Computed values

the Ga2AsP(001)/TaSi2 interface was studied in r²SCAN, where its interface energy equals 1.64 J/m².

Within r²SCAN, the ZnSe(110)/Tb interface is found to have an interface energy of -2.98 J/m².

the GaP(001)/Au interface was studied in r²SCAN, where its interface energy equals 0.661 J/m².

the AlGaAs2(110)/Gd3Si5 interface was studied in r²SCAN, where its interface energy equals -0.0437 J/m².

Ca5Ge3 on Ge(001) was studied in r²SCAN, where its interface energy equals 0.130 J/m².

Within r²SCAN, α-FeSi2 on Ge(110) is found to have an interface energy of 1.39 J/m².

the InGaP2(110)/TiAl interface was studied in r²SCAN, where its interface energy equals -0.399 J/m².

Within r²SCAN, the InP(110)/YSb interface is found to have an interface energy of -0.412 J/m².

Within r²SCAN, Cu on InGaP2(001) is found to have an interface energy of 1.06 J/m².

V3Si on Si(111), with segregated S was studied in r²SCAN, where its interface energy equals 0.339 J/m².

the Ge(110)/C49-TiSi2 interface was studied in r²SCAN, where its interface energy equals 1.17 J/m².

the ZnTe(110)/K interface was studied in r²SCAN, where its interface energy equals -2.11 J/m².